Computed values

interstitial H near the interface of Al2O3 on As-terminated In0.5Ga0.5As(001), in In0.5Ga0.5As at a distance of 1.3 Å from its lower As-terminated (001) interface with Al2O3 (no. 2), 1-fold As-coordinated at q = +1, 1-fold at q = -1 by HSE (remark: one site in one model; not converged with the cell's size; a charge may be bound only by the small cell; this method missed its lab check) → effective electron correlation energy, U_eff, of the defect in charge state 0 -0.18 eV
rearranged form of bare β-Si3N4(0001), after replacing 2 N by 3 O at 4.0 places per nm², reaction 2 N(surface) + 3/2 O2(g) → 3 O(surface) + N2(g), 1.50 nm² supercell by rev-vdW-DF2//r²SCAN+rVV10 (remark: not checked against measurements; a rebuilt layer, which a real surface needn't reach; its edge-sharing tetrahedra may be unusually reactive) → mean reaction energy between zero coverage and this coverage -10.69 eV
bare Mo(110), reaction Mo(CO)6 → Mo(CO)5* + CO* at a full inhibitor layer of 1-octanethiol (bound by OctSH → C8H17S* + ½ H2; 5.9 per nm²), less one molecule per cell,, 1.54 nm² cell, gas at 10 Pa by transition-state theory on r²SCAN+rVV10 (remark: not checked against measurements; from a constrained structure, not a true saddle; the final products' energy is unknown; the reference layer relaxed to a lower form; the top may be a constrained point on the way into the layer; with estimated vibrations) → log10 of the site-normalized net reaction rate in s⁻¹ at 150 °C, with competing channels neglected -43.9, log10 of the site-normalized net reaction rate in s⁻¹ at 250 °C, with competing channels neglected -35.6, log10 of the site-normalized net reaction rate in s⁻¹ at 350 °C, with competing channels neglected -29.9
gaseous Si(CH3)2(OSiH3)(N(CH3)2) by ωB97X-D3(BJ) → permanent electric dipole moment (μ) 1.45 D
Al substituting for Cu at the metastable form of the coincidence interface of Al-terminated θ-CuAl2(001) with N-terminated WC-type TaN(0001), one antisite atom per 1.08 nm², matched at 3:15 surface cells, rotated by 15°, TaN strained by 0.1% and -3.7% by RPBE (remark: not checked against measurements; an idealized interface, with no sites tried inside the TaN; the clean interface may be only metastable; a lower structure may exist) → segregation energy at the most stable site, relative to a substitutional site in bulk CuAl2 (negative = favorable segregation) -0.72 eV
RhAl (Pm-3m), freestanding 0.95-nm-diameter nanowire oriented along the [100] direction, 16 atoms per unit cell, composition Al8Rh8 by r²SCAN → proportion of bulk bonds up to 3.09 Å long missing from the unrelaxed as-cut structure 27 %, proportion of under-coordinated atoms in the unrelaxed, as-cut geometry 75 %
cyclopentadiene adsorbed on Cu(111) by rev-vdW-DF2 (remark: this method missed its lab check on binding energies) → harmonic free energy of adsorption at 10 Pa and 200 °C 0.63 eV, harmonic free energy of adsorption at 10 Pa and 300 °C 0.88 eV, harmonic free energy of adsorption at 10 Pa and 400 °C 1.13 eV
monoclinic HfO2, F_O–N_O pair, charge +1, spin 1/2, on the O site with 3 Hf at a mean 2.08 Å and the O site with 3 Hf at a mean 2.08 Å, about C1 symmetry, nucleus: Hf with 6 O at 2.04 to 2.23 Å and 1 N at 2.12 Å, 2.12 Å from the atom with the most spin by DD-PBE0 on HSE06 geometries (remark: this charge is never the stable one; the isotropic part lacks core polarization) → ¹⁷⁷Hf isotropic hyperfine parameter a_iso -24.0 MHz, axial hyperfine constant b of hafnium-177 with A∥ = a + 2b -0.82 MHz
short-circuited RhAl(110)/HfO2(001)/RhAl(110) capacitor with a ferroelectric Pca2_1 film, 8 cation planes thick, CsCl-type RhAl strained to fit the film, abrupt single-domain model, polarization counted from cubic fluorite, at the interface that the polarization points toward by r²SCAN+rVV10 (remark: not checked against measurements) → number of contacts from film Hf to electrode Rh, normalized by interface area 14.0 per nm², shortest distance from a film hafnium atom to an electrode rhodium atom 2.75 Å, average length of interfacial contacts between Hf atoms of the film and Rh atoms of the electrode 3.14 Å, number of contacts from film Hf to electrode Al, normalized by interface area 14.0 per nm², shortest distance from a film hafnium atom to an electrode aluminum atom 2.92 Å, average length of interfacial contacts between Hf atoms of the film and Al atoms of the electrode 3.14 Å
CdTe (F-43m), interstitial Li atom at a coherent twin interface on the (111) plane, rotational twin, charge state +1 by HSE06 on r²SCAN geometries (remark: not checked against measurements) → minimum segregation energy over sites in the planar fault, for the side of the polar fault on which the defect has the lower energy, negative if bound to the fault 0.148 eV, dopant segregation energy at the most favorable site near the fault, taken from the side of the polar fault with the lower dopant energy, negative values meaning segregation is favored -0.002 eV
an isolated pair of neutral Fe and Ta atoms, lowest electronic state found, relative to the separate atoms by scalar-relativistic ωB97M-V (remark: not checked against measurements; lacks spin-orbit coupling, which matters here) → interaction potential at an internuclear distance of 1 Å 121.1 eV, interaction potential at an internuclear distance of 1.1 Å 69.80 eV, interaction potential at an internuclear distance of 1.2 Å 39.51 eV, interaction potential at an internuclear distance of 1.3 Å 21.51 eV, interaction potential at an internuclear distance of 1.4 Å 11.12 eV, interaction potential at an internuclear distance of 1.5 Å 5.353 eV
single Mo adatom on one layer of pseudomorphic Pd on Ru(0001) by GGA-PBEsol (remark: the same calculation in r2SCAN+rVV10 missed its lab check on metal adatoms; functionals disagree on its spin; the added element's arrangement is assumed) → energy change on adsorbing an isolated atom on the surface (negative if bound) -3.440 eV
one Cd atom on free-standing monolayer h-BN with a single B vacancy by rev-vdW-DF2 on r²SCAN+rVV10 geometries (remark: the same calculation in r2SCAN+rVV10 missed its lab check) → −ΔE_ads at the most stable site, relative to the free atom 2.73 eV, transition-state energy relative to the isolated atom, for passage through the sheet -1.02 eV, ΔE_min (ref. adatom on pristine sheet) -2.60 eV, ETS for penetration vs. adatom on the pristine sheet -0.89 eV
*AlHI → *AlI + *H on Al3Ti(110) (Al-terminated) by rev-vdW-DF2 (remark: this method missed its lab check) → activation barrier relative to the adsorbed reactant 0.37 eV
amorphous In-Ga-Zn oxide (In:Ga:Zn = 4:2:3), O atom (bonded to 1 In, 2 Ga and 1 Zn at 1.85 to 2.32 Å), defect-free, quenched sample 1 by r²SCAN (remark: such values missed their lab check; a learned potential made the glass) → ¹⁷O quadrupole coupling C_Q (eQV_zz/h) 3.85 MHz, electric field gradient asymmetry parameter 0.56
NH2/H-terminated AlN(10-10), with one NH2 per surface Al and one H per surface N, reaction N-AlMeCl* + NH3 → N-AlCl(NH2)* + CH4 (co-reactant's ligand exchange; following N-H* + AlMe2Cl → N-AlMeCl* + CH4; the grafted Al is bonded to one N and one NH2 of the surface), 0.93 nm² supercell by transition-state theory on rev-vdW-DF2//r²SCAN+rVV10 (remark: r2SCAN+rVV10 missed its lab check on barriers) → base-10 logarithm of the per-site rate (s⁻¹, per free site) of barrier crossing from the gas at 1 Torr and 100 °C -12.6, base-10 logarithm of the per-site rate (s⁻¹, per free site) of barrier crossing from the gas at 1 Torr and 200 °C -9.3, base-10 logarithm of the per-site rate (s⁻¹, per free site) of barrier crossing from the gas at 1 Torr and 300 °C -7.2, base-10 logarithm of the per-site rate (s⁻¹, per free site) of barrier crossing from the gas at 1 Torr and 400 °C -5.7, log10 of the rate constant in s⁻¹ from the adsorbed state at 100 °C -5.9, log10 of the rate constant in s⁻¹ from the adsorbed state at 200 °C -1.9